DFT results

Q: What does r²SCAN+DMFT at 600 K with a fixed double counting, paramagnetic give for VNi₂Bi [#194] (double counting: fixed, bands: r2scan, kelvin: 600)?
A: The energy gap from paramagnetic DMFT is 0.0 eV.

Task: estimate the PBEsol+DMFT at 600 K, paramagnetic result for CrNb₁₄N₁₅ [#189] (double counting: following, bands: pbesol, kelvin: 600).
Answer: energy gap from paramagnetic DMFT 0.0 eV, correlation-induced mass enhancement calculated with DMFT 2.03, DMFT-calculated electronic heat capacity coefficient per f.u. 61.8 mJ/(mol K²), DMFT persistent local moment 1.68 μB and DMFT instantaneous local magnetic moment 2.47 μB